Compound & Space group & Case & Method & Remark & Result & measured \\
\hline
rock-salt magnesium oxide & - & interstitial H (H_i) diffusion, q=+1 & CCSD(T) embedded in RPA+ & this method missed its lab check & E_mig for diffusion in three dimensions 0.43 eV & - \\
CuAu-ordered GaAlAs2 & P-4m2 & As on Ga's site & DD-RSH-CAM & - & charge-state transition level (+/2+) referenced to the VBM 0.61 eV; charge-state transition level (+/2+) under the CBM 1.41 eV; charge-state transition level (0/+) referenced to the VBM 1.00 eV; charge-state transition level (0/+) under the CBM 1.01 eV & - \\
beta-GaS & P63/mmc & (0001) surface, ending in S over Ga, from the bulk band edges & r²SCAN+rVV10 & - & electron affinity χ 3.95 eV & - \\
C & Fd-3m & Li on C's site & r²SCAN with HSE06 band edges & - & charge-state transition level (3-/2-) referenced to the VBM 4.47 eV; charge-state transition level (3-/2-) under the CBM 0.83 eV & - \\
CrSbS4 & C2/m & - & HSE & - & calculated 1L band gap 1.19 eV & - \\
C3H6BiN9O & P21/c & - & r²SCAN+rVV10 & - & E_exf per unit area 13.8 meV/Å²; exfoliation energy 12 meV/atom; depth of the monolayer valence band maximum below the vacuum level 5.40 eV & - \\
PbSe0.257Po0.743 & Fm-3m & random solid solution & r²SCAN+rVV10 & - & formation enthalpy -0.40 eV/atom & - \\
rock-salt lead selenide(100) slab & - & PbSe termination above PbSe, from the bulk band edges & r²SCAN+rVV10 & - & electron affinity χ 3.85 eV & PbSe (Fm-3m): electron affinity = 4.2 eV \\